DFT results

Boltzmann equation in r2SCAN+rVV10 run on rhombohedral NaBiTeSe (space group R3m, No. 160), temperature: 300 finished: mean κ_lat at room temperature obtained by solving the phonon Boltzmann equation with r2SCAN force constants = 1.30 W m⁻¹ K⁻¹, lowest principal lattice thermal conductivity at room temperature from the phonon Boltzmann equation with r2SCAN force constants = 0.82 W m⁻¹ K⁻¹, κph anisotropy ratio (max/min, 300 K, r2SCAN-BTE) = 1.86, mean fractional phonon linewidth at room temperature from r²SCAN Boltzmann transport calculations = 5.15 %, fractional contribution of intermode tunnelling to κph at room temperature from the phonon Boltzmann equation in r2SCAN = 12.23 %
full matrix elements in PBEsol, on HSE06's bands run on rhombohedral KHoS2 (space group R-3m, No. 166), carriers: electrons finished: electron mobility μe (full matrix elements) = 46 cm² V⁻¹ s⁻¹